First-principles data

Formula  Space group  Method  Theoretical density [g/cm³]  E_hull (compound itself excluded from the hull) [meV/atom]
barium vanadium oxide (Ba8V7O22)  C2/m  r2SCAN+U  5.42  0